Calculated properties

crystal; space group; system; method; remark; result
bare molybdenum(110); -; reaction RuO4 → Ru* + O* + O* + O* + O*, 1.12 nm² of surface per supercell; r2SCAN+rVV10; -; "q_B(reacting Mo, TS) from Bader charge analysis 0.44 e; q_B(reacting Ru, TS) from Bader charge analysis 1.78 e"
gaseous MnO2⁺; -; triplet, cation of: manganese dioxide; PBE0-D3(BJ)//ωB97X-D3(BJ); "the singlet is spin-contaminated, so the true gap is probably about twice this; a ground state's spin is unsure"; electronic energy of the singlet state with respect to the triplet state 0.36 eV
Li₂ZnGe; P6₃/mmc; r2SCAN-optimized geometry; LAK + Boltzmann transport with a constant mean free path; "the same calculation in r2SCAN missed its lab check; so anisotropic that a polycrystal's value can lie far from the mean"; "apparent carrier concentration from the magnitude of the mean Hall coefficient at 295 K 0.937 ×10²² cm⁻³; Hall mobility at 295 K normalized to a 1 nm mean free path 1.27 cm² V⁻¹ s⁻¹"
gaseous Zr(NEt2)2; -; name: bis(diethylamido)zirconium; ωB97X-D3(BJ); a ground state's spin is unsure; zero-point vibrational energy 7.567 eV
gaseous Sn(O2CH); -; name: (formato)tin; ωB97M-V//ωB97X-D3(BJ); -; "Sn-centred 5p character of the orbital holding the additional electron in the structurally rearranged anion 97 %; r.m.s. radius of the captured electron's orbital in the anion after structural rearrangement 2.1 angstrom"
the reaction NH2NH* → NH2* + NH* on Hf/N-terminated HfN(100); -; -; rev-vdW-DF2; the program warned about an electronic state; "d(N–N) at the saddle point for the bond being cleaved 1.89 angstrom; ν_imag of the transition state (magnitude, slab frozen) 599 1/cm; Bader charge on the adsorbate in the transition state (net) -0.94 e; ΔZPE‡ (forward) -0.11 eV"
gaseous Ir(CO)(NO); -; name: carbonyl(nitrosyl)iridium; ωB97M-V//ωB97X-D3(BJ); "not checked against measurements; the double hybrid and the other functionals disagree"; first vertical ionization energy 8.73 eV
single S atom on a pristine freestanding hexagonal SiO₂ bilayer; -; saddle-point configuration for penetration; r2SCAN+rVV10; -; "membrane deformation energy 0.11 eV; total magnetization 2 Bohr magnetons"
TiN(001)/amorphous Al₂O₃/TiN(001); -; "Al atom (bonded to 6 O at 1.84 to 2.18 Å; 4.1 Å into the amorphous Al2O3 from the electrode's outer plane) in a stack"; LAK ΔSCF on r2SCAN geometries; "atoms' shifts narrowly missed their lab check; one small model of the interface; the stack has a lower, rebuilt form; the oxide's binding energies are probably too high"; XPS binding energy of Al 2p with respect to the Fermi level, calibrated to a single experimental line 76.74 eV
α-cristobalite SiO2(101) with 4.9 single silanols per nm²; -; band of the symmetric C-H stretch of CH3 bonded to O (one mode per cell) at the reacting site after the step O-H* + Hf(MeCp)2Me(OMe) → O-Hf(MeCp)2(OMe)* + CH4, 1.6 nm² cell; r2SCAN+rVV10; the product may have lower forms; "mean bond length ⟨r⟩ of the stretching bonds 1.096 angstrom; longitudinal Cartesian force constant between the bonded atoms 28.8 eV/Å²"
gas-phase reaction MoOF4 + SiH(NH2)3 → MoH(O)F3 + SiF(NH2)3; -; "second reactant: a molecular model of a hydride on nitride; surface modeled: silicon nitride"; transition-state theory with Eckart tunneling on PW6B95-D3(BJ)//ωB97X-D3(BJ); "not checked against measurements; another of the model's groups binds in the highest saddle, which may lie too low"; "common logarithm of the high-pressure limiting rate coefficient in cm³ molecule⁻¹ s⁻¹ at 100 °C -17.5; common logarithm of the high-pressure limiting rate coefficient in cm³ molecule⁻¹ s⁻¹ at 200 °C -17.3; common logarithm of the high-pressure limiting rate coefficient in cm³ molecule⁻¹ s⁻¹ at 300 °C -17.1; common logarithm of the high-pressure limiting rate coefficient in cm³ molecule⁻¹ s⁻¹ at 400 °C -17.0"
a-Ga-Zn-O (cation ratio Ga:Zn = 1:2); -; "Zn atom (neighbours O at 1.89, 1.92, 2.10, 2.23 and 2.31 Å; nearest metal Ga at 2.78 Å; 6.88 Å from the defect) at an O vacancy holding one H (charge 0; as H on metal; the missing O was bonded to 2 Ga and 1 Zn; nearest metals Zn at 1.6 Å, Ga at 1.8 Å, Zn at 3.0 Å, Ga at 3.0 Å and Zn at 3.4 Å)"; r2SCAN meta-GGA; "a learned potential made the glass; this form is never the stable one in HSE06"; "site-projected s spin magnetisation (PAW sphere) -0.002 electrons; on-site p spin magnetisation within the PAW radius -0.001 electrons; d spin density integrated over the atom's PAW sphere 0.001 electrons"
amorphous InGaZnO with metal composition In:Ga:Zn = 1:1:2 in atomic ratio; -; -; DD-PBE0; a learned potential made the glass; optical dielectric constant 3.57
process HCl + SiF₂(OH)(OSiH₃) → SiH₃(OH) + SiF₂Cl(OH) in the aqueous phase; -; 1 M undissociated species in pure water, implicit solvent only; DLPNO-CCSD(T)/CBS//B3LYP-D4 plus ωB97M-V/SMD solvation; checked against only a few measurements; G(products) − G(reactants) at 25 °C 28.7 kJ/mol
ruthenium monosilicide; Pm-3m; interstitial H (Hᵢ), H₂ partial pressure of 1 bar, provided no compound precipitates; RPBE on rescaled r2SCAN geometries; not checked against measurements; "log10 of the hydrogen solubility (atoms per host atom) at 100 °C -28.2; log10 of the hydrogen solubility (atoms per host atom) at 400 °C -16.9; log10 of the hydrogen solubility (atoms per host atom) at 800 °C -11.6"
the gas-phase dissociative electron attachment e⁻ + CrF → Cr + F⁻; -; -; B2GP-PLYP-D3(BJ)//ωB97X-D3(BJ); not checked against measurements; thermodynamic threshold energy at 0 K 1.48 eV
gaseous HfCl2(NH2); -; name: amidodichlorohafnium; ωB97M-V//ωB97X-D3(BJ); -; "weight of Hf-centered 5d orbitals in the vertical-ionization hole orbital 60 %; weight of Hf-centered 6s orbitals in the vertical-ionization hole orbital 33 %; fraction of the vertically ionized orbital outside the occupied free-atom shells 7 %; root-mean-square radius of the orbital emptied on vertical ionisation 1.6 angstrom"
Ge(100)-(2×1), with one SH and one H on each dimer, and every SH on the same side of the row; -; band of the Ge-H stretch of GeH bonded to three Ge (4 modes per cell), 1.3 nm² cell; rev-vdW-DF2; -; mean bond length ⟨r⟩ of the stretching bonds 1.554 angstrom
S at the coincidence interface of Cu(111) with Ta-terminated rock-salt TaN(111); -; most stable site, one solute atom per 0.72 nm², matched at 13:9 surface cells, rotated by 13.9°, TaN strained by -2.3% and -2.3%; r2SCAN meta-GGA; "an idealized interface, with no sites tried inside the TaN; the partner has distorted"; "shortest S–Cu interatomic distance involving the solute 2.26 angstrom; shortest S–Ta interatomic distance involving the solute 2.41 angstrom; Q_Bader(S solute) -0.90 e; Voronoi polyhedral volume of the S solute atom 10.8 Å^3"
otherwise unpassivated Si(001)-(2×1) with Ge in the topmost layer; -; "reaction Si2H5* → SiH(SiH3)* + H* (decomposition of an adsorbed fragment; the group's H moves to a surface Ge atom that is two bonds from its site, and its Si atom bonds to a surface Ge atom that is two bonds from its site) at the two atoms of one dimer (Ge-Si2H5 and Ge-H), slab model with a 2.36 nm² lateral cell"; r2SCAN+rVV10; "not checked against measurements; a state with two lone dangling bonds may have a lower, spin-polarized form"; ΔE_rxn 0.04 eV
a-In-Zn-O (cation ratio In:Zn = 1:3); -; "Zn atom (neighbours O at 1.91, 1.98, 1.99 and 2.05 Å; H at 2.24 Å; nearest metal Zn at 2.70 Å; 2.24 Å from the defect) at interstitial H (charge 0; as H on metal; nearest metals Zn at 1.7 Å, Zn at 2.0 Å, Zn at 2.2 Å, Zn at 2.7 Å and Zn at 2.8 Å)"; HSE06 on r2SCAN geometries; "a learned potential made the glass; the structure isn't a minimum in HSE06; this form is never the stable one in HSE06"; "site-projected s spin magnetisation (PAW sphere) -0.004 electrons; on-site p spin magnetisation within the PAW radius -0.004 electrons; d spin density integrated over the atom's PAW sphere 0.004 electrons"
amorphous-state HfF₄; -; reaction Hf* + 4 F* + 3 Hhfac(g) → Hf vacancy + HfF(hfac)3(g) + 3 HF(g) at a top Hf atom (originally bonded to 6 F), periodic surface cell, 1.39 nm² in area; r2SCAN+rVV10; "this method missed its lab check on which materials etch; one site of one small amorphous model"; overall reaction energy, normalised to the number of atoms removed 2.39 eV
Zr_Al substitution at the CSL Σ9 (221)[1-10] symmetric tilt boundary in NiAl (CsCl structure); -; one solute per 0.74 nm² of boundary area; r2SCAN meta-GGA; "not checked against measurements; the cut leaves faces that lie above the crystal's plain ones"; "Rice-Wang embrittlement energy per solute atom, signed negative for embrittlers and positive for cohesion enhancers, solute at its lowest-energy site on either fracture surface -0.04 eV; solute-induced change in work of separation, with the solute at its most stable site on either fracture surface -0.01 J m-2; free-surface segregation energy ΔE_seg^FS in NiAl, relative to the solute on a substitutional bulk site, for the most stable site on either fracture surface (negative = segregation favored) -1.20 eV"
InP (space group F-43m) doped with 6.1×10²⁰ cm⁻³ S occupying 3.12% of the P sublattice; -; neutral dopants in a periodic supercell, lattice constants fixed at the undoped r2SCAN+rVV10 values, without SOC; HSE06 on r2SCAN geometries; this method missed its lab check; "rigid-band blue shift of the absorption edge of the undoped host at the same electron density 1.084 eV; optical mass for the same number of electrons added to the frozen bands of the undoped host 0.268 m₀; unscreened plasma frequency ħω_p (rigid-band model of the undoped host, same electron density) 1.78 eV"